Computed values

## In4SeS3 in P3m1
PET-MAD-S 1.6+D3(BJ) (machine-learned potential) results
volume per atom: 27.1 Å^3/atom

## orthorhombic AlB<sub>2</sub>P<sub>3</sub> in Cmcm, orthorhombic
LDA results
volume per atom: 16.2 Å^3/atom

## Ag3Y2In3 in P-6m2
PBEsol results
volume per atom: 23.8 Å^3/atom

## B19 MoPt
PBEsol results
volume per atom: 14.9 Å^3/atom